| Compound | Symmetry | System | Theory | Remark | Result |
|---|---|---|---|---|---|
| Ta-doped WS₂ (10^20.4 cm⁻³) grown at 600 °C with an anion share of 0.3 | - | - | r²SCAN | - | log10 of the hole concentration in cm⁻³ 20.40; supersaturation Δμ -0.0164 eV |
| ThPt | Cmcm | - | r²SCAN | - | volume per atom 24.7 Å³/atom |
| CsCl-type RhIn(221) slab | - | - | r²SCAN | - | surface formation energy 1.45 J/m^2 |
| ReO₂I₂ | I4/mmm | - | vdW-DF-cx | - | volume per atom 23.2 Å³/atom |
| KAu₄Sn₂(100) slab | I4/mcm | different surface termination | GGA-PBE | - | surface formation energy 0.39 J/m^2 |
| ZrRe₅₃ | P6̄m2 | - | GGA-PBEsol | - | volume per atom 14.7 Å³/atom |
| AlSb, doped with 10^18.5 cm⁻³ Mg, grown at 525 °C with anion share 0.5 and 10^−2.5 bar of hydrogen | - | - | r²SCAN | an upper limit | log₁₀(compensating charge density/cm⁻³) 12 |
| InIrV₂O₈ | C2/m | N on the O site (N_O) | r²SCAN | - | acceptor emission bandwidth at RT 0.40 eV; defect Huang-Rhys factor S 3.8 |